Q: What does TASK give for an O vacancy in the near-interface region of a SiO2/Si3N4 heterostructure (0.4 Å into the amorphous Si3N4 from interface 2, at a site bonded to 2 Si) (remark: one site in one model; one charge is only metastable; the glass itself may hold the carrier; the same calculation in HSE06 missed its lab check)?
A: The (+1/0) charge transition level above the VBM of amorphous Si3N4 is -0.50 eV.